Calculated properties

formula  case  theory  remark  equilibrium charge state for EF = E_VBM of a-HfO2 [e]  stable charge state at the CBM of amorphous HfO2 [e]
an O vacancy near the interface of amorphous HfO2 on amorphous Al2O3  0.1 Å into the amorphous Al2O3 from interface 1  TASK  one site in one model; shallow levels aren't counted; the defect moves or rebonds away from this site; a lower structure may be missing  2  -2
an O vacancy with added 2 H near the interface of amorphous HfO2 on amorphous SiO2  2.7 Å into the amorphous HfO2 from interface 1  r²SCAN  one site in one model; shallow levels aren't counted; the passivant doesn't stay bonded at the defect  4  -2